Computed values

At the RPBE on rescaled rev-vdW-DF2 geometries level, H absorbed interstitially just under the (100) surface of Rh (1.7 H atoms/nm², lowest-energy site within 2.15 Å below the surface) (remark: the same calculation in rev-vdW-DF2 missed its lab check on pure metals) shows an absorption energy of H relative to ½ H2(g) (negative = exothermic) of 0.44 eV and an energy relative to adsorbed H of 0.80 eV.
At the r2SCAN on r2SCAN+rVV10 geometries level, a C atom (in C9H21O6Ti; bonded to 2 O and 2 C) of the adsorbed product of the step O-Ti(OiPr)3* + O3 → O-Ti(OiPr)2(OCMe2-OOOH)* (earlier: Ti(OiPr)4 binds at O-H and loses OiPr as iPrOH) on TiO2(001) (anatase, hydroxylated, terminal OH at 4.7 nm⁻²) (surface coverage 0.78 nm⁻²) (remark: the real surface's full reconstruction is left out; the product may have lower forms) shows a Bader atomic charge q(C) in the electronic ground state of 1.03 e, a Bader charge of C with the core hole (hole charge included) of -0.05 e and a number of electrons gained by the adsorbate on core-hole formation from Bader analysis, which overestimates the charge transfer of 0.14.